Calculated properties

With PET-MAD-S 1.6+D3(BJ) (machine-learned potential), we obtain for orthorhombic Sc5Al3N8 (Cmm2) an atomic volume of 10.1 A^3/atom. Calculations on the (111) facet of AuCu3-type LaTl3 (film thickness 11.1 Å) with DFT-PBEsol yield a near-Fermi-level density of states (DOS, window half-width ≈ 0.2 eV) of 0.712 states/eV per atom.